Simulation summary

1. IrPtGe4 (I41/amd): r2SCAN mean Ir Bader volume 21.2 Å^3, mean Pt Bader volume 21.7 Å^3, mean Ge Bader volume 15.7 Å^3
2. orthorhombic Pb2TiO4 (Pnma, No. 62): HSE06 computed lowest direct bandgap 3.98 eV, computed band gap with SOC 3.27 eV, computed smallest direct gap including spin–orbit coupling (SOC) 3.70 eV